DFT results

1. Mn3B4 in No. 71, (001) surface, Mn-terminated, with B beneath: r2SCAN work function φ 3.42 eV